Simulation summary

| Compound | Symmetry | Case | Method | Remark | Result |
|---|---|---|---|---|---|
| ZnCdSi2P4 | I-4 | Nd on the Cd site | HSE | 4f levels left out | transition level above valence band (+1/0) 1.86 eV; transition level below conduction band (+1/0) 0.27 eV |
| VNb3Se6 (10-11) surface | P6322 | top layer Se, then Se, Nb, Se, Se, Nb, Se, Se, Nb, Se and V and, on the other side, top layer Nb, then Se, Se, Nb, Se and V | r²SCAN | - | mean surface energy 1.29 J/m²; mean tensile surface stress averaged over directions 0.4 N/m |